Simulation summary

Within PBE, a (110) slab of rock-salt ZnO (space group No. 225) (10.7 Å film) is found to have a surface energy σ of 1.4 J m-2.
Within PET-OMat-S+D3(BJ) (machine-learned potential), ScAlN2 (space group Pmmn) is found to have a G<sub>H</sub> of 162.0 GPa, a VRH Young's modulus of 394.2 GPa, a VRH Poisson's ratio of 0.217, an aggregate compressional wave velocity V<sub>P</sub> of 10.28 km/s, a v<sub>t</sub> (polycrystal) of 6.183 km/s and a Debye temperature from elastic constants of 951.6 K.
Within SevenNet-0+D3(BJ) (machine-learned potential), barium strontium zirconium oxide (Ba<sub>3</sub>SrZr<sub>4</sub>O<sub>12</sub>) (space group No. 229) (remark: doubtful: the cell and its end members may not have kept one structure) is found to have an energy relative to the composition-weighted average of BaZrO<sub>3</sub> and SrZrO<sub>3</sub> in their Pm-3m forms of 0.212 meV atom⁻¹.
Within LAK, a gallium substitutional on tin (GaSn) in Sn<sub>2</sub>CSi (space group No. 115) (1 in 16) is found to have a density of electronic states g(E) within roughly 0.4 eV on either side of the Fermi level of 0.183 states/eV per atom.
A (010) slab of BiSbSe<sub>3</sub> (space group No. 9) (14.9 Å film) was studied in rSCAN, where its E<sub>vac</sub> − E<sub>VBM</sub> equals 5.0 eV.
Within PBE, a neutral Li interstitial in SnSi3Ge4 (space group P1) (32-atom cell) is found to have a maximum host-atom displacement Δr<sub>max</sub> of 0.085 angstrom.
Within PBEsol, D019 Ni<sub>3</sub>Sn is found to have an a of 5.231 angstrom and a unit-cell edge length c of 4.193 angstrom. As measured, Ni3Sn (P63/mmc) has a = 5.286, c = 4.242 Å (Mg3Cd type (D0_19), low-temperature form).
A 2D form of Ti<sub>4</sub>S<sub>4</sub>TeSe<sub>3</sub> (space group No. 156) (1 layer) was studied in RPBE, where its E<sub>vac</sub> − E<sub>F</sub> equals 5.3 eV.
Within r²SCAN, an arsenic substitutional on antimony (AsSb) in Sb<sub>2</sub>O<sub>5</sub> (space group No. 15) (1 in 8) (remark: doubtful) is found to have a substitution energy E<sub>sub</sub> of 1.5 eV.
V substituting for Sn in SnPtS2Se2 (space group P3m1) (1 in 4) was studied in PBE+D3(BJ), where its a equals 3.681 angstrom, its unit-cell edge length c equals 10.88 angstrom, its average distance from the dopant site to its 6 nearest neighbors equals 2.465 angstrom and its change in average atomic volume equals -2.720 %.
Within r²SCAN, a neutral titanium monovacancy (VTi) in rock-salt TiN (space group No. 225) (32-atom cell, N-rich) is found to have a defect formation energy of -0.6 eV.
chalcopyrite CuAlSe<sub>2</sub> (space group No. 122) was studied in vdW-DF-C09, where its calculated E<sub>gap</sub> equals 1.1 eV. Measurements on CuAlSe2 (I-42d) find a band gap of 2.67 eV (chalcopyrite).
Within LDA, a neutral interstitial hydrogen atom (H<sub>i</sub>) in La-Sn compound La<sub>5</sub>Sn<sub>3</sub> (space group No. 193) (32-atom cell, La-rich) (remark: doubtful: it includes the strain energy of another functional's geometry) is found to have a defect formation energy of -1.0 eV.
A (11-20) slab of wurtzite AlN (7.8 Å film) was studied in r2SCAN+D4, where its surface energy σ equals 2.7 J m-2.
Within PBE, Ba2CoWO6 (space group Fm-3m) (remark: doubtful) is found to have a density of electronic states g(E) within roughly 0.4 eV on either side of the Fermi level of 0.316 states/eV per atom and a DOS spin polarization near E<sub>F</sub> of -98.64 %.
Within r²SCAN, inverse perovskite LiBaH<sub>3</sub> is found to have an atomic volume of 13 Å^3/atom.